With LDA, we obtain for Hf3IrSi4 (Pm) a ΔEf of -0.71 eV per atom.

Calculations on NaGdSSe (R3m) (+1.5% biaxial strain in the (0001) plane) with GGA-PBEsol yield a V/N of 24.4 A^3/atom.

With PBE+U, we obtain for Mg3MnCr8O16 (Cm) a V/N of 11.0 A^3/atom.

With WC, we obtain for InAl6PAs6 (Imm2) a hole effective mass (harmonic mean over directions) of 0.243 m0.